{"compound": "gas-phase reaction SiMe(OMe)3 + H2O → SiMe(OH)(OMe)2 + MeOH", "method": "PBE0-D3(BJ)", "imaginary frequency of the transition state (absolute value) [1/cm]": 732, "dTS(O-H), breaking bond [angstrom]": 1.304, "dTS(Si-O), breaking bond [angstrom]": 1.867, "interatomic distance between oxygen and hydrogen in the transition state, for the bond that forms [angstrom]": 1.115, "interatomic distance between silicon and oxygen in the transition state, for the bond that forms [angstrom]": 1.883}
{"compound": "19.1°[111] (-1 5 -4)/(-1 2 -1) ATGB in fcc Cu", "method": "r²SCAN", "remark": "not checked against measurements; a lower structure may exist; sensitive to the k-points; may depend on the cell's size", "GB energy [J m⁻²]": 0.91}
{"compound": "amorphous Si3N4 with 4.3 NH2 and 4.3 NH per nm²", "system": "bis(cyclopentadienyl)dimethylhafnium adsorbed on a full inhibitor layer of acetic acid (bound by AcOH + NH2* → C2H3O2* + NH3; 4.3 per nm²), less one molecule per cell,, 1.16 nm² cell", "method": "ωB97M-V//r2SCAN+rVV10", "remark": "not checked against measurements; one patch of a glass that a learned potential made; the slab has a lower form", "energy change on adsorption of the intact molecule (negative if bound) [eV]": -1.06}
{"compound": "gas-phase dissociation c-C6H12 → C6H11 (SMILES [CH]1CCCCC1) + H", "system": "parent molecule: cyclohexane", "method": "PBE0-D3(BJ)//ωB97X-D3(BJ)", "remark": "not checked against measurements", "dissociation energy at 0 K [eV]": 4.00}
{"compound": "(111) SrTiO3/CaZrO3 perovskite SL", "system": "3 and 1 cation planes in turn, stress-free, space group R3, pseudocubic axes a ≤ b ≤ c", "method": "LDA", "remark": "not checked against measurements; omits the quantum motion that keeps real SrTiO3 non-polar", "mean Ti polar displacement along the a axis [angstrom]": 0.064, "average Ti polar off-centering along b [angstrom]": 0.064, "mean polar displacement Δ_Ti along c [angstrom]": 0.064}
{"compound": "freestanding (001)-oriented ZrO2 thin film 6 cation layers thick, cut from the ferroelectric orthorhombic Pca2_1 phase", "system": "polar axis c, with 1 × (3 O replaced by 2 N) on each face per 27 Å² cell, faces named by its polarization as cut", "method": "r2SCAN+rVV10", "remark": "not checked against measurements; the film left that phase as it relaxed, and what it became depends on the search; the k-mesh can miss a band edge", "ionization energy (IE) of the surface toward which the polarization points [eV]": 6.38, "ionisation potential at the negatively polarised face [eV]": 5.85, "χ (P⁺ surface) [eV]": 3.79, "EA of the negatively polarized surface [eV]": 3.26, "theoretical VBM–CBM gap (counting any surface states) [eV]": 2.6}
{"compound": "amorphous SiO2 surface bearing 4.1 OH groups per nm²", "system": "reaction O-H* + Ru(EtCp)2 → O-Ru(EtCp)* + EtCpH (Ru(EtCp)2 = bis(ethylcyclopentadienyl)ruthenium) at a full inhibitor layer of CF3COOH (bound by CF3COOH + OH* → C2O2F3* + H2O; 3.4 per nm²), 1.45 nm² surface unit cell", "method": "optB88-vdW//r2SCAN+rVV10", "remark": "not checked against measurements; one patch of a glass that a learned potential made; the slab has a lower form", "energy of the adsorbed products relative to the separated reactants [eV]": 1.17}
{"compound": "metathesis reaction RhF6 + Al(CH3)3 → Rh(CH3)F5 + Al(CH3)2F in the gas phase", "method": "ωB97X-D3(BJ)", "length of the newly formed Al–F bond in the second product [angstrom]": 1.67, "second-product Mayer bond order for the newly created Al–F bond": 1.06, "Hirshfeld charge at the Al center of the second product [e]": 0.65}
{"compound": "surface reaction *HCl → *Cl + *H on the Mo(110) surface already carrying 8.0 chlorine atoms per nm²", "system": "1.12 nm² surface supercell", "method": "rev-vdW-DF2", "remark": "this method missed its lab check on clean surfaces' barriers; the layer rearranges into a higher form than its reference, and a lower one may exist; any barrier to entering the layer is left out; the saddle is mainly another motion than the bond's breaking", "transition-state energy relative to the gas-phase reactant [eV]": 0.21}
{"compound": "a-In–Ga–Zn–O with cation ratio In:Ga:Zn = 2:1:3", "system": "O atom (bonded to 4 Zn at 1.92 to 2.00 Å), quenched sample no. 2, free of defects", "method": "r2SCAN with semicore states", "remark": "such values missed their lab check; a learned potential made the glass", "C_Q(¹⁷O) [MHz]": 2.11}
{"compound": "O dangling bond on an O with a single Hf neighbor near the interface of amorphous HfO2 on single-layer WSe2", "system": "1.3 Å into the amorphous HfO2 from interface 1, Fermi level at the VBM of monolayer WSe2, against H2 molecules", "method": "r2SCAN+rVV10", "remark": "one site in one model; not checked against measurements", "ΔEf (q = +1) from the H-terminated site [eV]": 2.98, "ΔEf (q = 0) from the H-terminated site [eV]": 3.10, "ΔEf (q = -1) from the H-terminated site [eV]": 2.72}
{"compound": "amorphous Al2O3 surface bearing 7.2 OH groups per nm²", "system": "reaction O-H* + MoCp2H2 → O-MoH2(C5H5)* + CpH (MoCp2H2 = bis(cyclopentadienyl)dihydridomolybdenum) at a full inhibitor layer of (dimethylamino)trimethylsilane (bound by SiMe3(NMe2) + H* → SiC3H9* + C2H7N; 2.7 per nm²), less one molecule per cell,, 1.11 nm² surface unit cell", "method": "rev-vdW-DF2//r2SCAN+rVV10", "remark": "not checked against measurements; one patch of a glass that a learned potential made; the slab has a lower form", "TS energy relative to separated reactants [eV]": 1.48, "ETS − EIS, with the adsorbed state as initial state (IS) [eV]": 2.25, "change in transition-state energy on inhibition, inhibited minus uninhibited, most favourable site on each surface [eV]": 0.83, "energy of the adsorbed products relative to the separated reactants [eV]": 0.64, "reaction energy to the fully separated products, referenced to the separated reactants [eV]": 0.70}